Computed values

We ran HSE06+D3 on C4H5N3O2 in P1 (+1% uniaxial strain along [010]) and found that its longest C bond length in the first coordination shell is 1.412 Å and its average Poisson strain is -0.200 %.
We ran r²SCAN+D3(BJ) on C4H10N2O4 in P212121, No. 19 and found that its longest C bond length in the first coordination shell is 1.328 Å.
When CO2 in Pbcn, No. 60 (pressure: 2 GPa) is calculated with HSE06+D3, the longest C bond length in the first coordination shell is 1.161 Å.
We ran PBEsol on Cr4Cu2CN in Pmm2, No. 25 (ε_[001] = +1.5%, uniaxial) (remark: doubtful) and found that its longest C bond length in the first coordination shell is 1.978 Å and its average Poisson strain is -0.275 %.
When C5FeO5 in C2/c, No. 15 (pressure: 3 GPa) is calculated with HSE06+D3, the longest C bond length in the first coordination shell is 1.145 Å and the (V − V0)/V0 is -16.36 %.
When Si5GeC4 in Imm2, No. 44 (ε_[100] = -1%, uniaxial) is calculated with r2SCAN, the longest C bond length in the first coordination shell is 1.952 Å and the average Poisson strain is 0.196 %.
When C10H14O4Pt in P-1, No. 2 is calculated with r²SCAN+rVV10, the longest C bond length in the first coordination shell is 1.497 Å.
We ran r2SCAN on Sn5C4O in Immm, No. 71 ((001) in-plane biaxial strain of +3%) and found that its longest C bond length in the first coordination shell is 2.513 Å and its out-of-plane strain normal to (001) is -1.479 %.
We ran r²SCAN+D3(BJ) on C18H10Cl2O2S2 in P-1, No. 2 and found that its longest C bond length in the first coordination shell is 1.491 Å.
When C20H14N4 in P-1 (at 3 GPa) is calculated with HSE06+D3, the longest C bond length in the first coordination shell is 1.431 Å and the (V − V0)/V0 is -15.34 %.
When C14H10N2 in P21/c, No. 14 (pressure: 2 GPa) is calculated with r²SCAN+D3(BJ), the longest C bond length in the first coordination shell is 1.433 Å and the (V − V0)/V0 is -9.627 %.
We ran r²SCAN+D3(BJ) on C3H6N8 in P-1, No. 2 and found that its longest C bond length in the first coordination shell is 1.387 Å.
We ran HSE06+D3 on C3H5AuClN in P21/m (at 8 GPa) and found that its longest C bond length in the first coordination shell is 1.150 Å and its (V − V0)/V0 is -27.88 %.
When C9H5N in P-1, No. 2 (pressure: 0.5 GPa) is calculated with r²SCAN+D3(BJ), the longest C bond length in the first coordination shell is 1.408 Å and the (V − V0)/V0 is -4.282 %.
We ran HSE06+D3 on C7H5P in Pc (at 0.5 GPa) and found that its longest C bond length in the first coordination shell is 1.424 Å and its (V − V0)/V0 is -5.400 %.
We ran HSE06+D3 on C16H28CuN2O2 in C2/c, No. 15 ((100) in-plane biaxial strain of -0.75%) and found that its longest C bond length in the first coordination shell is 1.505 Å.
We ran r²SCAN+D3(BJ) on C2H2N6O4 in P21/c, No. 14 (pressure: 2 GPa) and found that its longest C bond length in the first coordination shell is 1.436 Å and its (V − V0)/V0 is -9.060 %.
We ran r²SCAN+D3(BJ) on C18H4Cl4As4S4 in P-1, No. 2 (ε_[001] = -1.5%, uniaxial) and found that its longest C bond length in the first coordination shell is 1.398 Å and its average Poisson strain is 0.598 %.
When Ge2Sn3C3 in Pm, No. 6 (ε_[100] = +0.75%, uniaxial) is calculated with r2SCAN, the longest C bond length in the first coordination shell is 2.252 Å and the average Poisson strain is -0.214 %.
We ran HSE06+D3 on C8H26Al2N4 in P-1, No. 2 and found that its longest C bond length in the first coordination shell is 1.102 Å.
When C5H5NO3 in Pnma, No. 62 is calculated with r²SCAN+D3(BJ), the longest C bond length in the first coordination shell is 1.471 Å.
We ran r²SCAN+D3(BJ) on C10H8Br2Cl2N2Pt in P-1, No. 2 and found that its longest C bond length in the first coordination shell is 1.386 Å.
When C4H4FN3O in P21/c, No. 14 (pressure: 4 GPa) is calculated with HSE06+D3, the longest C bond length in the first coordination shell is 1.412 Å and the (V − V0)/V0 is -14.66 %.
We ran r²SCAN+D3(BJ) on C28H14O6 in P21/c, No. 14 (pressure: 4 GPa) and found that its longest C bond length in the first coordination shell is 1.457 Å and its (V − V0)/V0 is -14.85 %.
When C4H12I4N2 in P-1, No. 2 (pressure: 3 GPa) is calculated with HSE06+D3, the longest C bond length in the first coordination shell is 1.090 Å and the (V − V0)/V0 is -16.13 %.
When C18H12Br4 in P-1, No. 2 (pressure: 2 GPa) is calculated with r²SCAN+D3(BJ), the longest C bond length in the first coordination shell is 1.436 Å and the (V − V0)/V0 is -11.92 %.
When TbPtC2 in Amm2, No. 38 (ε_[100] = -2%, uniaxial) is calculated with PBEsol, the longest C bond length in the first coordination shell is 1.375 Å and the average Poisson strain is 0.215 %.
We ran r2SCAN on Ti3HfC4 in Cmmm (-3% biaxial strain in the (001) plane) and found that its longest C bond length in the first coordination shell is 2.231 Å and its out-of-plane strain normal to (001) is 1.633 %.
When Ca2Fe2Pb2C in C2/m, No. 12 ((001) in-plane biaxial strain of -1.5%) is calculated with r2SCAN, the longest C bond length in the first coordination shell is 1.743 Å and the out-of-plane strain normal to (001) is 1.547 %.
When Mo2Cr2C3 in C2/m, No. 12 (ε_[010] = +0.75%, uniaxial) is calculated with r2SCAN, the longest C bond length in the first coordination shell is 2.188 Å and the average Poisson strain is -0.200 %.
When Mg2C3 in Pnnm is calculated with HSE06, the longest C bond length in the first coordination shell is 1.320 Å.
We ran r²SCAN+D3(BJ) on C4H6N2O4 in P-1, No. 2 and found that its longest C bond length in the first coordination shell is 1.535 Å.